Simulation summary

alpha-CdCs2I4
functional: r²SCAN+rVV10
density ρ: 4.43 g/cc
energy above the convex hull of competing phases: -5 meV per atom
E_coh: 2.59 eV/atom

Ce2CoGe (Pmmn)
functional: r²SCAN
density ρ: 7.59 g/cc
energy above the convex hull of competing phases: -13 meV per atom
E_coh: 4.73 eV/atom
density of states at the Fermi energy: 0.75 per eV per atom

NbRhSn (F-43m)
functional: r²SCAN+rVV10
density ρ: 8.99 g/cc
energy above the convex hull of competing phases: -148 meV per atom
E_coh: 5.94 eV/atom
observed: density 9.06 g/cm³ (AgAsMg type, powder, X-ray density)

PtSbTi (F-43m)
functional: r²SCAN+rVV10
density ρ: 10.09 g/cc
E_coh: 5.33 eV/atom
density of states at the Fermi energy: 0.94 per eV per atom

NaO6Ra3Sb (Cmcm)
functional: r²SCAN
density ρ: 7.49 g/cc
energy above the convex hull of competing phases: 85 meV per atom
E_coh: 4.59 eV/atom

Ga3Ti3V2 (P6_3/mcm)
functional: r²SCAN
density ρ: 6.10 g/cc
energy above the convex hull of competing phases: -12 meV per atom
E_coh: 4.44 eV/atom
density of states at the Fermi energy: 0.36 per eV per atom

covellite CuS
functional: r²SCAN
density ρ: 4.73 g/cc
energy above the convex hull of competing phases: 8 meV per atom
E_coh: 3.71 eV/atom
density of states at the Fermi energy: 0.28 per eV per atom
observed: density 4.68 g/cm³, cohesive energy 670.2 kJ/mol (298.15 K, atomisation enthalpy at 298 K)

ZrSBr (Pmmn)
functional: rev-vdW-DF2
density ρ: 4.67 g/cc
energy above the convex hull of competing phases: -2 meV per atom
density of states at the Fermi energy: 0.39 per eV per atom

N4NbSc2Zr (P4/mmm)
functional: r²SCAN
density ρ: 6.07 g/cc
energy above the convex hull of competing phases: 94 meV per atom
E_coh: 6.81 eV/atom
density of states at the Fermi energy: 0.30 per eV per atom

BIn4Pt6 (R-3m)
functional: r²SCAN
density ρ: 13.56 g/cc
energy above the convex hull of competing phases: 11 meV per atom
E_coh: 5.06 eV/atom
density of states at the Fermi energy: 0.33 per eV per atom

F7SnY (P2_1/c)
functional: r²SCAN
density ρ: 4.32 g/cc
energy above the convex hull of competing phases: -67 meV per atom
E_coh: 5.02 eV/atom

Al3IrO6 (R3)
functional: r²SCAN
density ρ: 6.70 g/cc
energy above the convex hull of competing phases: 131 meV per atom
E_coh: 6.06 eV/atom

P2Se6Sr2 (P2_1/c)
functional: r²SCAN+rVV10
density ρ: 4.43 g/cc
E_coh: 3.86 eV/atom

La2RhSi2 (C2/m)
functional: r²SCAN
density ρ: 6.32 g/cc
energy above the convex hull of competing phases: 57 meV per atom
E_coh: 5.43 eV/atom
density of states at the Fermi energy: 0.48 per eV per atom

Ru2SbV (Fm-3m)
functional: r²SCAN
density ρ: 10.32 g/cc
energy above the convex hull of competing phases: 72 meV per atom
E_coh: 5.17 eV/atom

CO2Sc3 (I4/mmm)
functional: r²SCAN
density ρ: 4.27 g/cc
energy above the convex hull of competing phases: 22 meV per atom
E_coh: 6.72 eV/atom
density of states at the Fermi energy: 0.27 per eV per atom

AlB2-type B2Pu (P6/mmm)
functional: GGA-PBE
density ρ: 12.94 g/cc
energy above the convex hull of competing phases: 3 meV per atom
E_coh: 5.72 eV/atom
density of states at the Fermi energy: 1.61 per eV per atom
observed: density 12.81 g/cm³ (hexagonal, theoretical density)

CdCl4Tl2 (P2_1)
functional: r²SCAN+rVV10
density ρ: 5.16 g/cc
energy above the convex hull of competing phases: 73 meV per atom
E_coh: 2.87 eV/atom

F3PbRb (Pnma)
functional: r²SCAN
density ρ: 5.58 g/cc
energy above the convex hull of competing phases: 24 meV per atom
E_coh: 3.92 eV/atom

Si2Th3 (P4/mbm)
functional: r²SCAN
density ρ: 9.71 g/cc
energy above the convex hull of competing phases: -53 meV per atom
E_coh: 6.11 eV/atom
density of states at the Fermi energy: 0.81 per eV per atom
observed: density 9.8 g/cm³ (X-ray)

ITe2 (P4/nmm)
functional: r²SCAN+rVV10
density ρ: 5.67 g/cc
energy above the convex hull of competing phases: 62 meV per atom
E_coh: 2.16 eV/atom
density of states at the Fermi energy: 0.26 per eV per atom
observed: ITe2 (Pnma): density 5.88 g/cm³ (single crystal, X-ray density, X-ray diffraction)

Cd-ZIF (2-H, 4-N, 5-N)
functional: PBE-D4
density ρ: 0.806 g/cc
maximum cavity diameter: 13.3 Å

URh2Cd2 (I4/mmm)
functional: r²SCAN
density ρ: 11.89 g/cc
E_coh: 4.05 eV/atom
density of states at the Fermi energy: 0.557 per eV per atom

BO2Rb (R-3c)
functional: r²SCAN
density ρ: 3.30 g/cc
energy above the convex hull of competing phases: -51 meV per atom
E_coh: 5.60 eV/atom

Mo12Ru6Se24Sn (P-1)
functional: r²SCAN+rVV10
density ρ: 6.92 g/cc

ThN2H2 (P21/c)
functional: r²SCAN+rVV10
density ρ: 7.84 g/cc
energy above the convex hull of competing phases: 30 meV per atom
E_coh: 5.19 eV/atom
observed: ThN2H2 (R-3m): density 6.97 g/cm³ (powder, directly measured, not X-ray)

AsAuTh (Pnma)
functional: r²SCAN+rVV10
density ρ: 12.24 g/cc
E_coh: 5.29 eV/atom
density of states at the Fermi energy: 0.33 per eV per atom

AlReSi (P4/nmm)
functional: r²SCAN
density ρ: 9.89 g/cc
energy above the convex hull of competing phases: -86 meV per atom
E_coh: 5.79 eV/atom

BaKSb (P6_3/mmc)
functional: r²SCAN+rVV10
density ρ: 4.32 g/cc
energy above the convex hull of competing phases: -62 meV per atom
E_coh: 3.01 eV/atom

Ge2InLa2Rh2Sn (Immm)
functional: r²SCAN
density ρ: 7.93 g/cc
energy above the convex hull of competing phases: 48 meV per atom
E_coh: 4.85 eV/atom
density of states at the Fermi energy: 0.49 per eV per atom

CsSbF6 (R-3)
functional: r²SCAN
density ρ: 4.23 g/cc
energy above the convex hull of competing phases: -99 meV per atom
E_coh: 3.86 eV/atom

Ga2MgTe4 (R-3m)
functional: r²SCAN+rVV10
density ρ: 5.24 g/cc
energy above the convex hull of competing phases: 24 meV per atom
E_coh: 3.10 eV/atom